DFT results

* bare Ag(111), ordered monolayer of C6H6O (R-OH → RO* + ½ H2, R = phenyl), 3.47 molecules per nm², 1 per cell: rev-vdW-DF2 (remark: not checked against measurements) grafting energy per molecule from the vapour onto the ungrafted surface (favourable when negative) -0.12 eV, areal reaction energy ΔE/A (uncoated surface and gas as reference, ΔE < 0 favorable) -0.4 eV/nm², bare-substrate work function 4.80 eV
* hexagonal Ru [P6_3/mmc, #194], cleavage along a (0001) plane doped with Y at Ru sites, Γ_Y = 3.95 nm⁻² (1 per 4 primitive 2D cells), cell charge q = 0, cleaved between atomic planes spaced by 2.13 Å: r²SCAN+rVV10 on r²SCAN geometries (remark: not checked against measurements) change in the work of rigid separation from the pure host value, per yttrium atom -1.47 eV, maximum traction under rigid separation (estimated at the r2SCAN peak-traction opening) 34.5 GPa, relative change in maximum cleavage stress with respect to the pristine crystal, estimated at the separation where the r²SCAN traction peaks -17.8 %
* CH4 adsorbed on diamond(111), with one H on each top C atom, coverage 1.14 per nm², intact: r²SCAN+rVV10 closest nonbonded contact between adsorbate C and surface H 3.07 angstrom, largest C-H bond length change upon adsorption 0.002 angstrom
* the reaction Al(N(CH3)2)2(MeCp)* → Al(N(CH3)2)2* + (MeCp)* on Al-terminated D023-ZrAl3(110): harmonic transition-state theory on rev-vdW-DF2 (remark: this method missed its lab check on barriers) log10 of the forward rate coefficient in s⁻¹ at 200 °C 7.9, log10 of the forward rate coefficient in s⁻¹ at 300 °C 8.7, log10 of the forward rate coefficient in s⁻¹ at 400 °C 9.3, log10 of the reverse reaction rate per site in s⁻¹ at unit coverages and 300 °C 5.0, log10 of the reaction probability per gas-surface collision at 300 °C 0.0